We ran HSE06 on a neutral Ge-on-Ni antisite (next to 6 Ga, 1 Ge and 6 Ni) in Ni4Ga3Ge (space group R3) (32-atom cell) and found that its DOS within ~0.4 eV of EF is 0.237 states/eV per atom.

We ran r²SCAN on Nb₃Al₂C (space group P4₁32, cubic) and found that its lattice parameter a is 7.095 Å, its density ρ is 6.411 g/cm^3, its ⟨dNN⟩ is 2.354 Å and its minimum atomic pair distance r_min is 2.218 Å.